DFT results

(101) surface of α-cristobalite SiO2 with 4.9 Q³ silanols/nm², band of the Ga-O stretch of O bonded to Ga and Hf (mixed with the bend of OH bonded to Hf; the lower in wavenumber of 2 such; 2 modes per cell) at the reacting site after the step Hf-O-H* + GaMe3 → Hf-O-GaMe2* + CH4 (earlier: HfCl4 binds at O-H and loses Cl as HCl, then H2O replaces the grafted group's Cl with OH, releasing HCl (three times)), in-plane cell area of 1.6 nm² by rev-vdW-DF2 (remark: the product may have lower forms) → mean internuclear distance r of the bonds taking part in the stretch 1.938 Å